{"compound": "intermetallic Y3Ni2Zn", "space_group": "P4/mmm, #123", "system": "(101) face, film 12.9 angstroms in thickness", "method": "HISS", "density of states within about 0.2 eV of the Fermi energy [states/eV per atom]": 0.506}
{"compound": "tau-Al3Co20B6", "system": "selenium-for-boron substitution (SeB), 1 out of 6", "method": "DFT-r2SCAN", "remark": "doubtful", "total spin magnetic moment of the cell [μ_B]": 23.92}
{"compound": "Hf3TiS4Se4", "space_group": "Cm", "system": "sheet, 2 layers", "method": "HSE03", "calculated min. direct gap [eV]": 0.837, "orientationally averaged effective hole mass (harmonic average) [m_e]": 0.193}
{"compound": "intermetallic NbPtCu", "space_group": "P-6m2, #187", "system": "(11-20) face, film 8.6 angstroms in thickness", "method": "DFT-r2SCAN", "specific surface energy [J m⁻²]": 2.39}
{"compound": "ScMnCo2C", "space_group": "P4/mmm", "method": "DFT-HSE06", "density of states within about 0.4 eV of the Fermi energy [states/eV per atom]": 0.191, "spin polarization around the Fermi energy [%]": 30.20, "largest local spin magnetic moment μ_spin [μ_B]": 3.132}
{"compound": "intermetallic Fe3InSnPb", "space_group": "Amm2, #38", "method": "r2SCAN+rVV10", "density of states within about 0.4 eV of the Fermi energy [states/eV per atom]": 0.543, "spin polarization around the Fermi energy [%]": -27.08, "largest local spin magnetic moment μ_spin [μ_B]": 2.655}
{"compound": "barium gold silicide (BaAu3Si)", "space_group": "I4mm, #107", "system": "(100) face, film 7.0 angstroms in thickness", "method": "DFT-r2SCAN", "calculated band-gap energy [eV]": 0.00}
{"compound": "vanadium tin platinum selenide (VSnPt2Se8)", "space_group": "C2/m, #12", "method": "rVV10", "minimum optical phonon frequency ω_min at the Γ point (imaginary modes negative) [cm^-1]": 49.07}
{"compound": "Ba2Ag5BiS6", "space_group": "C2/m", "system": "Se substituting for S (next to 1 Ag, 3 Ba and 2 Bi), 1 in 18", "method": "DFT-HSE06", "remark": "doubtful: it includes the strain energy of another functional's geometry", "substitutional energy [eV]": 0.03}
{"compound": "MgSc6Ir5", "space_group": "Immm", "system": "(001) surface, 6.9 Å film", "method": "DFT-HSE06", "remark": "doubtful: it includes the strain energy of another functional's geometry", "specific surface energy [J m⁻²]": 1.96}
{"compound": "Co2Rh3PtNi2", "space_group": "Cm", "method": "DFT-PBEsol", "heat of formation [eV/atom]": 0.04}
{"compound": "yttrium iridium silicide (Y2IrSi2)", "space_group": "C2/m, #12", "system": "rhodium-for-iridium substitution (RhIr), 1 out of 6", "method": "r2SCAN+rVV10", "density of states within about 0.4 eV of the Fermi energy [states/eV per atom]": 0.559}
{"compound": "zirconium sulfide (ZrS2)", "system": "2D sheet", "method": "DFT (LDA)", "E_vac − E_VBM [eV]": 6.51}
{"compound": "zirconium cobalt germanide (ZrCo4Ge6)", "space_group": "I-42m, #121", "system": "(100) face, film 9.2 angstroms in thickness", "method": "DFT-PBEsol", "vacuum work function [eV]": 4.55}
{"compound": "francium rubidium bromide (Fr4RbBr5)", "space_group": "Immm, #71", "system": "(100) face, film 7.7 angstroms in thickness", "method": "HSEsol", "calculated band-gap energy [eV]": 4.27}
{"compound": "Ga2InTeSe2", "space_group": "Cm, #8", "system": "2D sheet, layer count 1", "method": "PBE0@PBE", "calculated min. direct gap [eV]": 2.670}
{"compound": "ordered PbSn4Se2.5Te2.5", "space_group": "P1, #1", "method": "HSE12s", "calculated largest Eg near the Fermi energy [eV]": 0.295, "calculated E_LUMO − E_HOMO [eV]": 0.295}
{"compound": "gallium selenide (GaSe)", "space_group": "C2/m, #12", "system": "2D sheet, layer count 1", "expt.": "GaSe (phase not stated): ionisation energy = 5.4 eV", "method": "HSE06+D3(BJ)", "E_vac − E_VBM [eV]": 6.02}
{"compound": "intermetallic Ca3Zn2Ga9", "space_group": "C2/m, #12", "system": "barium-for-calcium substitution (BaCa) (12-fold site), 1 out of 6", "method": "DFT-r2SCAN", "substitutional energy [eV]": 0.40}
{"compound": "intermetallic TaNb14Ir", "space_group": "Cmmm, #65", "system": "neutral niobium vacancy (VNb) (site 6 of 6), 32-atom supercell, elemental reference states", "method": "r2SCAN+SOC", "remark": "doubtful: it includes the strain energy of another functional's geometry", "formation enthalpy [eV]": 3.14}
{"compound": "intermetallic La4Zn2In", "space_group": "R-3m, #166", "system": "(10-11) face, film 8.9 angstroms in thickness", "method": "HSE03", "calculated band-gap energy [eV]": 0.00}
{"compound": "MnCo2", "space_group": "Cmcm", "system": "(001) surface, 5.8 Å film", "method": "vdW-DF2", "remark": "doubtful", "magnetic moment [μB per atom]": 0.20}
{"compound": "intermetallic Ru2Co5", "space_group": "R-3m, #166", "method": "DFT-PBEsol", "calculated band-gap energy [eV]": 0.00}
{"compound": "AgLi2AsS4", "space_group": "I-42m, #121", "system": "(100) face, film 8.3 angstroms in thickness", "method": "DFT-HSE06", "calculated min. direct gap [eV]": 1.973}